Nb2 Sc1 Tc2 (space group R-3m) by r2SCAN -> calculated band gap 0.00 eV
Hf1 O8 Zr3 (space group P-1) by HSE06 -> calculated band gap 5.28 eV
cubic BAs by HSE06 -> calculated band gap 1.82 eV [expt.: band gap 1.8 eV (approximate value)]
Al6 As1 P5 (space group C2) by DD-r²SCANH with spin-orbit coupling -> calculated band gap 2.40 eV
Be3 O4 Sr1 (space group P-62c) by HSEsol -> calculated band gap 5.65 eV
beta-SrCN2 by HSEsol -> calculated band gap 4.31 eV
InAsO4 (space group Pnma), no spin by r²SCAN+rVV10 -> calculated band gap 2.87 eV
Pd8AsS (space group P-4) by HSE06 -> calculated band gap 0.00 eV